* Ta4N3 (I4/mmm), Sc on Ta's site, vacancy-ordered rock-salt structure, the lowest of the inequivalent sites: RPBE on r2SCAN geometries (remark: not checked against measurements) heat of solution of scandium (references: bulk Sc and bulk Ta) -1.84 eV
* wurtzite AlN, Hf-Mg pair (Hf_Al–Mg_Al), charge -1, spin 1/2, about Cs symmetry, nucleus: Al with 4 N at 1.87 to 1.91 Å, 3.25 Å from the atom with the most spin: DD-PBE0 on HSE06 geometries (remark: the isotropic part lacks core polarization) isotropic hyperfine parameter a for ²⁷Al 39.3 MHz, ²⁷Al anisotropic hyperfine constant b (A∥ = a + 2b) 1.77 MHz
* HfO2 (Pca21), interstitial O next to interstitial O, charge -4, at a 3-fold site of O, C1 symmetry, atom: the defect's O with the shorter distance to its nearest Hf, with 3 Hf and 4 O as neighbours: r2SCAN meta-GGA maximum eigenvalue of the atom's 3×3 on-site Hessian block (all other atoms frozen) 28.3 eV/Å², second-largest eigenvalue of the single-atom Hessian (all other atoms frozen) 18.0 eV/Å², minimum principal value of the onsite force-constant tensor Φ_ii (all other atoms clamped) 10.3 eV/Å²
* α-Al2O3, N-Zn pair (N_O–Zn_Al), charge -1, spin 1/2, about C1 symmetry, nucleus: Al with 5 O at 1.89 to 1.95 Å and 1 N at 1.94 Å, 1.94 Å from the atom with the most spin: r2SCAN on HSE06 geometries ²⁷Al C_Q -5.47 MHz, site spin magnetisation (Voronoi-cell integration) -0.003 electrons
* gaseous B(CF3)2, name: bis(trifluoromethyl)boron: G0W0@ωB97X-D3(BJ)//ωB97X-D3(BJ) (remark: not checked against measurements) ionization energy of occupied level 13, counted from the highest, degenerate levels grouped 24.7 eV, ionization energy of occupied level 14, counted from the highest, degenerate levels grouped 38.6 eV, ionization energy of occupied level 16, counted from the highest, degenerate levels grouped 41.1 eV
* Cu2O (Pn-3m), N on O's site, net spin 2 μB at charge +1 and 1 μB at charge 0: DD-r2SCAN (remark: such values missed their lab check) E_rel (q = +1, from the q = 0 geometry) 0.07 eV, mean number of phonons emitted (Huang–Rhys factor) on relaxing in charge state +1 from the charge 0 geometry 5.1, accepting-mode phonon energy ħΩ for charge state +1, along the +1/0 configuration coordinate 7 meV, E_rel (q = 0, from the q = +1 geometry) 0.07 eV, mean number of phonons emitted (Huang–Rhys factor) on relaxing in charge state 0 from the charge +1 geometry 4.9, accepting-mode phonon energy ħΩ for charge state 0, along the +1/0 configuration coordinate 7 meV
* [Zr(C5H8NO4)(OH)3(H2O)] species in an aqueous medium, distorted octahedral, singlet, ligand bound by 2 carboxyl O, protonated at amine N; ligand, in any protonation state: L-glutamate: B3LYP-D4/C-PCM with no outer waters largest harmonic vibrational wave number ν̃ 3847 1/cm
* precursor complex in the gas-phase ligand metathesis of PtCl2(CO)2 with In(CH3)3 giving Pt(CH3)Cl(CO)2 and In(CH3)2Cl, spin-zero state: PW6B95-D3(BJ)//ωB97X-D3(BJ) (remark: not checked against measurements) enthalpy at 298 K with respect to the infinitely separated reactants -33.4 kJ/mol
* non-polar Pbcn phase of HfO2 with 6.25% of the cations replaced by La and 1.56% of the O sites vacant for charge compensation, Hf30La2O63 SQS supercell, one configuration, matched to the polar phase's (111) plane at +3% biaxial strain, own lowest-energy orientation: r2SCAN+rVV10 (remark: not checked against measurements) short lattice constant of the pseudocubic cell 5.063 angstrom, intermediate edge length of the pseudocubic cell 5.231 angstrom, longest cell edge in the pseudocubic setting 5.543 angstrom
* Co(CO)4 adsorbed on the Co-precovered (17.6 nm⁻²), Al/Co-terminated (110) surface of CoAl, in-plane cell area 0.91 nm²: RPBE//rev-vdW-DF2 (remark: the same calculation in rev-vdW-DF2 missed its lab check on clean surfaces; may include the slab's own magnetism; an adsorbed state may be short-lived; it may split as it lands) adsorption energy ΔE_ads (exothermic negative) -2.06 eV
* a Si vacancy near the interface of HfO2/SiO2 on Si0.75Ge0.25(001) strained to Si, 7.3 Å into the Si0.75Ge0.25 from interface 1, the upper (001) face of Si0.75Ge0.25 against SiO2, at a site bonded to 2 Ge + 2 Si: HSE06 hybrid DFT (remark: one site in one model; shallow levels aren't counted) stable charge state for the Fermi level at the Si0.75Ge0.25 conduction band minimum -2 e
* gaseous BMe2(OCH2CF3), name: dimethyl(2,2,2-trifluoroethoxy)borane: binary-encounter-Bethe (BEB) theory on Hartree-Fock orbitals with an ωB97M-V threshold (remark: this method missed its lab check) maximum total ionisation cross section by electron impact 14.6 Å²
* Si–O cleavage reaction Si(CH3)2(OH)–OSi(OH)3 + HF + H3PO4 in water (cluster model of low-k OSG), 3 additional explicit water molecules, 1 M preassociated etchant, associative pathway: PBE0-D3(BJ)/SMD//B3LYP-D4 (remark: this method missed its lab check) Gibbs free energy barrier at 25 °C (largest rise from the reactants or any preceding minimum) 78.7 kJ/mol, log₁₀(k_TST/s⁻¹) per bond (25 °C, [preassociated etchant] = 1 M) -1.0
* amorphous Ga-Zn oxide (Ga:Zn = 2:1), O atom (bonded to 2 Ga and 1 Zn; 2.47 Å from the defect) at interstitial H (charge -1; as H on metal; nearest metals Ga at 1.6 Å, Zn at 2.1 Å, Ga at 2.3 Å, Ga at 2.9 Å and Ga at 3.1 Å): r2SCAN meta-GGA (remark: such values missed their lab check; a learned potential made the glass; usually not the lowest form at this charge; includes a lasting rearrangement of the glass) NQCC C_Q for ¹⁷O 5.42 MHz, asymmetry η_Q of the quadrupole coupling tensor 0.12
* a single Mn adatom on V(110): r2SCAN+rVV10 (remark: this method missed its lab check on barriers; functionals disagree on its spin; the slab's magnetism may be an artefact) ΔE_hop, easy direction 0.157 eV
* the reaction CH3OH* → CH2OH* + H* on Ru(0001) precovered with 1.9 chd per nm², 1.59 nm² cell, chd: 1,3-cyclohexadiene: optB88-vdW//rev-vdW-DF2 (remark: not checked against measurements) Δ_rE for separately adsorbed species 0.07 eV
* bare GaAs(110), reaction Sb(CH3)3(g) → Sb(CH3)2* + CH3* (dissociative adsorption; Sb(CH3)2 goes to the As atom and CH3 to the Ga atom) at two top atoms that face each other across a trough (bare Ga and bare As), A = 1.35 nm² per surface cell: r2SCAN+rVV10 transition-state Bader charge of the reacting Ga atom 0.84 e, transition-state Bader charge of the reacting As atom -0.71 e, transition-state Bader charge of the reacting Sb atom 1.08 e, transition-state Bader charge of the reacting C atom -0.46 e
* Zn on Al's site near the interface of amorphous Al2O3 on amorphous In3GaZn2O8, 2.3 Å into the amorphous Al2O3 from interface 2, at a site bonded to 4 O: HSE06 hybrid DFT (remark: one site in one model) total spin magnetization in charge state -1 0.00 Bohr magnetons, shortest bond distance from the Zn atom, to a neighbouring O, charge state -1 1.876 angstrom, net atomic charge on the Zn atom from IAO population analysis, charge state -1 1.55 e
* Mg/Ge co-substituted AlN in the layered hexagonal phase, kept flat, with cation-site fractions of 25% and 25%, respectively, relaxed lattice parameters and positions (zero stress), one Al24Mg12Ge12N48 SQS, no configurational averaging: DFT (PBEsol) (remark: not checked against measurements) energy relative to the wurtzite phase 232.2 meV per formula unit
* zinc-blende ZnS (F-43m, no. 216), Au dopant on a Zn site, spin-polarized, total moment 1 μB at charge state 0 and 0 μB at charge state -1: HSE06 hybrid DFT mass-weighted atomic displacement between the relaxed 0 and -1 charge states 4.79 amu^½ Å, maximum atomic displacement between charge states 0 and -1 0.27 angstrom
* wurtzite ZnO (P6_3mc, no. 186), Cr dopant on a Zn site, charge-state-specific ground-state geometry: r2SCAN meta-GGA (remark: not checked against measurements) min eig(P_ij), elastic dipole tensor, q = +1, E_F − E_VBM = 0 (positive for expansion) -0.3 eV, intermediate principal component of the defect elastic dipole in charge state +1, Fermi energy at the valence-band maximum, positive for a defect that expands the host 1.7 eV, highest principal component of the elastic dipole tensor, P_max (charge state +1, Fermi level at the valence band maximum, positive for expansion of the host) 5.4 eV
* bare Pt(111), reaction WCl4* → WCl3* + Cl* (further dissociation; following WCl5 → WCl4* + Cl*; the grafted W is bonded to three Pt of the surface), 1.07 nm² cell: transition-state theory on rev-vdW-DF2//r2SCAN+rVV10 (remark: not checked against measurements; its electronic state is in doubt) base-10 logarithm of the barrier-crossing rate constant in s⁻¹ at 100 °C 10.1, base-10 logarithm of the barrier-crossing rate constant in s⁻¹ at 200 °C 10.6, base-10 logarithm of the barrier-crossing rate constant in s⁻¹ at 300 °C 11.0, base-10 logarithm of the barrier-crossing rate constant in s⁻¹ at 400 °C 11.2
* hydrogen-passivated silicon (001) 2×1 surface with one buried C atom just under the reaction site, reaction BH3(g) + H* → BH2* + H2(g) (exchange with a surface group; the two bonds swap partners) at a surface Si atom, A = 2.36 nm² per surface cell: r2SCAN+rVV10 (remark: not checked against measurements; a barrierless path may exist; a higher saddle may lie on the way; the saddle covers only a later part of the step; the saddle covers only part of the step; the saddle may be that of another motion) backward barrier from the adsorbed products 0.16 eV
* trigonal Al3 Ni2 (P-3m1, no. 164), suspended 0.42 nm diameter [0001]-oriented nanowire, Al3Ni2 per period, 5 atoms in total: RPBE on rescaled r2SCAN geometries (remark: this method missed its lab check on elements' work functions; run without spin, though it may be magnetic) workfunction ϕ 3.95 eV